Calculated properties

LAK ΔSCF on r2SCAN geometries gives a Ga atom (neighbours O at 1.88, 1.90, 1.93 and 1.99 Å; H at 1.67 Å; nearest metal Zn at 2.93 Å; 1.67 Å from the defect) at interstitial H (charge -1; as H on metal; nearest metals Ga at 1.7 Å, Ga at 2.0 Å, Zn at 2.9 Å, Ga at 2.9 Å and Ga at 3.4 Å) in low-density a-InGaZnO4 (ρ = 5.53 g/cm³) (remark: not checked against measurements; a learned potential made the glass; usually not the lowest form at this charge; includes a lasting rearrangement of the glass; without the cell's charged background, about 0.2 eV higher per unit of positive charge) a core-level Ga 2p binding-energy shift (relative to its element's mean in the defect-free film) of -0.18 eV.

r2SCAN ΔSCF gives the germanium-carbon pair (Ge_Ga–C_O) in monoclinic Ga2O3 (charge -1, on the O site with 4 Ga at 1.87 to 2.07 Å and the Ga site with 4 O at 1.84 to 1.87 Å, atom: Ga with 1 C at 1.95 Å and 5 O at 1.96 to 2.23 Å, 1.9 Å from the defect) (remark: such values missed their lab check, which had only other elements) a core-level Ga 2p binding-energy shift (relative to the same site in the perfect crystal) of -1.11 eV, a core-level Ga 2p binding-energy shift (relative to the mean over Ga's sites in the perfect crystal) of -1.15 eV, an initial-state part of the Ga 2p shift (relative to the same site in the perfect crystal) of -0.83 eV and a final-state (screening) part of the Ga 2p shift (relative to the same site in the perfect crystal) of -0.28 eV.